Computed values

When the decomposition of adsorbed cyclo[CH2CH2CHCHCH] to adsorbed cyclopentadiene and adsorbed H on Ir(111) is calculated with harmonic transition-state theory on r2SCAN+rVV10//rev-vdW-DF2 (remark: the same calculation in rev-vdW-DF2 missed its lab check on barriers), the 200 °C forward rate constant, log10(k/s⁻¹) is 11.5, the 300 °C forward rate constant, log10(k/s⁻¹) is 11.8, the 400 °C forward rate constant, log10(k/s⁻¹) is 12.0 and the log10 of the backward rate constant in site⁻¹ s⁻¹ at 300 °C and unit coverages is 5.5. When SiHBr_ad → SiH_ad + Br_ad on TiSi2(021) (C49 phase, Si termination, axes b > c > a) is calculated with harmonic transition-state theory on RPBE//rev-vdW-DF2, the 200 °C forward rate constant, log10(k/s⁻¹) is 10.8, the 300 °C forward rate constant, log10(k/s⁻¹) is 11.1, the 400 °C forward rate constant, log10(k/s⁻¹) is 11.4 and the log10 of the backward rate constant in site⁻¹ s⁻¹ at 300 °C and unit coverages is 6.7. When the reaction Ru(PhEt)(chd)* + O* → Ru(chd)* + cyclo[C(CH2CH3)(O)CHCHCHCHCH]* on Ru(0001) precovered with 7.5 O per nm² (1.59 nm² cell, PhEt: ethylbenzene, chd: 1,3-cyclohexadiene) is calculated with harmonic transition-state theory on rev-vdW-DF2 (remark: this method missed its lab check on clean surfaces' barriers; only an estimate, as no saddle converged; may be too fast, as any rise to the separated fragments isn't counted), the 200 °C forward rate constant per site at unit coverages, log10(k/s⁻¹) is -10.4, the 300 °C forward rate constant per site at unit coverages, log10(k/s⁻¹) is -6.3 and the 400 °C forward rate constant per site at unit coverages, log10(k/s⁻¹) is -3.4. When the reaction Mo((CH3)3CN)* + O* → Mo(CH3C(CH2)(CH3)N)* + OH* on Mo(110) is calculated with harmonic transition-state theory on RPBE//rev-vdW-DF2 (remark: a bond is so stretched that an adsorbate may be little more than its pieces; a ligand is bound by another atom than usual; the barrier may be far too high, as the path may not begin at the reactant's lowest pose), the 200 °C forward rate constant per site at unit coverages, log10(k/s⁻¹) is -8.3, the 300 °C forward rate constant per site at unit coverages, log10(k/s⁻¹) is -4.7 and the 400 °C forward rate constant per site at unit coverages, log10(k/s⁻¹) is -2.1.